Simulation summary

compound & symmetry & functional & remark & result \\
\hline
Cd$_5$HgO$_6$ & #12 & DFT-HSE06 & - & electron complexity factor (HSE06) 1; m$_e$* (HSE06, lightest direction) 0.15 m_0; largest principal electron effective mass (HSE06) 0.16 m_0; assured N$_v$*K* for electrons (HSE06) 1; assured electron DOS mass m$_{de}$ calculated with the HSE06 hybrid functional 0.15 m_0 \\
InScO$_3$ & #161 & DFT-HSE06 & - & electron complexity factor (HSE06) 1; m$_e$* (HSE06, lightest direction) 0.40 m_0; largest principal electron effective mass (HSE06) 0.40 m_0; minimum same-k energy spacing from the lowest conduction band to the next near the conduction band minimum in HSE06 2.47 eV; assured N$_v$*K* for electrons (HSE06) 1; assured electron DOS mass m$_{de}$ calculated with the HSE06 hybrid functional 0.40 m_0 \\
PbGaO(BO3) & Pnma & DFT-HSE06 & - & electron complexity factor (HSE06) 4.9; m$_e$* (HSE06, lightest direction) 0.53 m_0; largest principal electron effective mass (HSE06) 2.20 m_0; minimum same-k energy spacing from the lowest conduction band to the next near the conduction band minimum in HSE06 0.25 eV; assured N$_v$*K* for electrons (HSE06) 4.9; assured electron DOS mass m$_{de}$ calculated with the HSE06 hybrid functional 3.00 m_0 \\
CaCN$_2$ (calcium cyanamide) & #166 & DFT-HSE06 & - & electron complexity factor (HSE06) 1.1; m$_e$* (HSE06, lightest direction) 0.50 m_0; largest principal electron effective mass (HSE06) 1.00 m_0; minimum same-k energy spacing from the lowest conduction band to the next near the conduction band minimum in HSE06 2.7 eV; assured N$_v$*K* for electrons (HSE06) 1.1; assured electron DOS mass m$_{de}$ calculated with the HSE06 hybrid functional 0.62 m_0 \\
Ba2Bi2O5 & P21/c & DFT-HSE06 & - & electron complexity factor (HSE06) 1; m$_e$* (HSE06, lightest direction) 0.44 m_0; largest principal electron effective mass (HSE06) 0.79 m_0; minimum same-k energy spacing from the lowest conduction band to the next near the conduction band minimum in HSE06 0.85 eV; assured N$_v$*K* for electrons (HSE06) 1; assured electron DOS mass m$_{de}$ calculated with the HSE06 hybrid functional 0.61 m_0 \\
BiMg2O2(AsO4) & Cmcm & DFT-HSE06 & - & electron complexity factor (HSE06) 4.1; m$_e$* (HSE06, lightest direction) 0.47 m_0; largest principal electron effective mass (HSE06) 21.13 m_0; minimum same-k energy spacing from the lowest conduction band to the next near the conduction band minimum in HSE06 0.87 eV; assured N$_v$*K* for electrons (HSE06) 4.1; assured electron DOS mass m$_{de}$ calculated with the HSE06 hybrid functional 2.70 m_0 \\
TiSc$_2$O$_5$ & #36 & DFT-HSE06 & - & electron complexity factor (HSE06) 3.3; m$_e$* (HSE06, lightest direction) 1.14 m_0; largest principal electron effective mass (HSE06) 37.14 m_0; minimum same-k energy spacing from the lowest conduction band to the next near the conduction band minimum in HSE06 0.00 eV; assured N$_v$*K* for electrons (HSE06) 3.3; assured electron DOS mass m$_{de}$ calculated with the HSE06 hybrid functional 5.55 m_0 \\
Cd$_2$V$_2$O$_7$ (cadmium pyrovanadate) & #12 & DFT-HSE06 & - & electron complexity factor (HSE06) 2; m$_e$* (HSE06, lightest direction) 1.11 m_0; largest principal electron effective mass (HSE06) 2.75 m_0; minimum same-k energy spacing from the lowest conduction band to the next near the conduction band minimum in HSE06 0.37 eV; assured N$_v$*K* for electrons (HSE06) 2; assured electron DOS mass m$_{de}$ calculated with the HSE06 hybrid functional 2.58 m_0 \\
Mo$_2$Mg$_4$O$_9$ & #15 & DFT-HSE06 & without spin-orbit coupling & electron complexity factor (HSE06) 1; m$_e$* (HSE06, lightest direction) 5.90 m_0; largest principal electron effective mass (HSE06) 12.12 m_0; minimum same-k energy spacing from the lowest conduction band to the next near the conduction band minimum in HSE06 0.00 eV; assured N$_v$*K* for electrons (HSE06) 1; assured electron DOS mass m$_{de}$ calculated with the HSE06 hybrid functional 6.51 m_0 \\
La$_4$Ba$_3$O$_9$ & #146 & DFT-HSE06 & - & electron complexity factor (HSE06) 0.9; m$_e$* (HSE06, lightest direction) 0.52 m_0; largest principal electron effective mass (HSE06) 0.63 m_0; minimum same-k energy spacing from the lowest conduction band to the next near the conduction band minimum in HSE06 1.06 eV; assured N$_v$*K* for electrons (HSE06) 0.9; assured electron DOS mass m$_{de}$ calculated with the HSE06 hybrid functional 0.56 m_0 \\
TaSb$_3$O$_7$ & #20 & DFT-HSE06 & - & electron complexity factor (HSE06) 1.2; m$_e$* (HSE06, lightest direction) 0.46 m_0; largest principal electron effective mass (HSE06) 1.90 m_0; minimum same-k energy spacing from the lowest conduction band to the next near the conduction band minimum in HSE06 0.55 eV; assured N$_v$*K* for electrons (HSE06) 1.2; assured electron DOS mass m$_{de}$ calculated with the HSE06 hybrid functional 0.80 m_0 \\
Mg2Ge3O8 & R-3m & DFT-HSE06 & - & electron complexity factor (HSE06) 1; m$_e$* (HSE06, lightest direction) 0.31 m_0; largest principal electron effective mass (HSE06) 0.40 m_0; minimum same-k energy spacing from the lowest conduction band to the next near the conduction band minimum in HSE06 2.03 eV; assured N$_v$*K* for electrons (HSE06) 1; assured electron DOS mass m$_{de}$ calculated with the HSE06 hybrid functional 0.33 m_0 \\